DFT results

compound & space group & theory & remark & ΔE$_{f}$ [eV atom⁻¹] \\
\hline
NiCr2S4 & C2/m & PET-OMat-S (machine-learned potential) & - & -0.59 \\
Li$_{2}$HgSiS$_{3}$Se & Cm, no. 8 & r2SCAN & - & -0.96 \\
lead tin zinc telluride PbSn$_{2}$ZnTe$_{4}$ & Pmm2, no. 25 & r2SCAN & - & -0.28 \\
potassium yttrium iron chloride KYFeCl$_{6}$ & P312, no. 149 & PBEsol & - & -1.72 \\
Ru2PtMn & Pmmm & PBEsol & - & 0.03 \\
LuSbO$_{4}$ & P2$_{1}$/c, no. 14 & PBEsol & - & -2.42 \\
manganese hafnium silicide Mn$_{2}$Hf$_{3}$Si$_{4}$ & C2/m, no. 12 & PBEsol & - & -0.72 \\
titanium cadmium bromide Ti$_{2}$CdBr$_{4}$ & C2/m, no. 12 & r²SCAN+rVV10 & - & -1.17 \\
hafnium zirconium germanide Hf$_{2}$ZrGe$_{2}$ & P4/mbm, no. 127 & optB88-vdW & doubtful: it includes the strain energy of another functional's geometry & -0.66 \\
Nb$_{3}$Pt$_{3}$Ge$_{2}$Si & P$\bar{6}$2m, no. 189 & PBEsol & - & -0.65 \\
barium silver phosphide Ba$_{4}$AgP & P2/m, no. 10 & HSE06 & doubtful: it includes the strain energy of another functional's geometry & -0.51 \\
Ba$_{2}$As$_{2}$O$_{7}$ & C2/m, no. 12 & r2SCAN & - & -2.23 \\